DFT results

Calculations on Al2MnGe [Cmcm, No. 63] with r2SCAN (remark: doubtful: it includes the strain energy of another functional's geometry) yield an energy of formation of -0.06 eV per atom.
Calculations on MoW3Si2 [Fmm2, No. 42] with r2SCAN yield an energy of formation of -0.18 eV per atom.
Calculations on V5Hf4 [I4/mmm, No. 139] with PBEsol yield an energy of formation of 0.16 eV per atom.
With SevenNet-l3i5 (machine-learned potential), we obtain for TaPb2ScO6 [P4/mbm, No. 127] an energy of formation of -2.35 eV per atom.
Calculations on SrY2Te4 [P2/m] with r2SCAN yield an energy of formation of -1.80 eV per atom.
Calculations on Ga3In2P3Sb2 [R3m, No. 160] with r2SCAN yield an energy of formation of -0.26 eV per atom.
Calculations on Ag7Cd [Fm-3m] with r2SCAN yield an energy of formation of -0.03 eV per atom.
With SevenNet-l3i5 (machine-learned potential), we obtain for alpha-AgGaO2 [R-3m, No. 166] an energy of formation of -1.24 eV per atom.
With HSE06, we obtain for SnSrN2O8 [C2/m, No. 12] an energy of formation of -0.84 eV per atom.
With RPA@PBEsol, we obtain for GaAu2Co2Sb [P-6m2, No. 187] (remark: doubtful: it includes the strain energy of another functional's geometry) an energy of formation of 0.14 eV per atom.
Calculations on AlSc5ZrAs2 [Amm2, No. 38] with OFR2 (remark: doubtful: it includes the strain energy of another functional's geometry) yield an energy of formation of -0.75 eV per atom.
Calculations on Zn2SnTe3 [P-3m1] with LDA yield an energy of formation of -0.20 eV per atom.
Calculations on GaCuBeTe3 [Cc, No. 9] with MACE-MPA-0+D3(BJ) (machine-learned potential) yield an energy of formation of -0.23 eV per atom.
With PET-OMat-S (machine-learned potential), we obtain for AlNaS2 [I-42d, No. 122] an energy of formation of -1.23 eV per atom.
Calculations on HfVS2Se2 [P-3m1, No. 164] with LDA (remark: doubtful: it includes the strain energy of another functional's geometry) yield an energy of formation of -1.22 eV per atom.
With PET-MAD-S 1.6 (machine-learned potential), we obtain for MgPd5Zn2 [I4/mmm] an energy of formation of -0.57 eV per atom.